Simulation summary

* In-Ga-O in the amorphous phase (In:Ga at. ratio 1:5), O atom (bonded to 3 Ga; 2.81 Å from the defect) at an O vacancy holding one H (charge -1; as H on metal; the missing O was bonded to 4 Ga; nearest metals Ga at 1.4 Å, Ga at 1.8 Å, Ga at 2.3 Å, Ga at 2.5 Å and Ga at 3.3 Å): LAK on r2SCAN geometries (remark: such values missed their lab check; a learned potential made the glass; it may ionize in a larger cell; metals trap two of the electrons, and in HSE06 such forms are almost never as stable as charge +1; the sign means little, as η is near 1) ¹⁷O quadrupolar coupling constant C_Q 4.12 MHz
* In-Ga-O in the amorphous phase (In:Ga at. ratio 1:2), O atom (bonded to 3 Ga; 2.37 Å from the defect) at an O vacancy (charge 0; the missing O was bonded to 3 Ga; nearest metals Ga at 1.4 Å, Ga at 1.6 Å, Ga at 2.3 Å, In at 3.2 Å and In at 3.7 Å): r²SCAN (remark: such values missed their lab check; a learned potential made the glass; includes a lasting rearrangement of the glass) ¹⁷O quadrupolar coupling constant C_Q 5.44 MHz, η_Q 0.49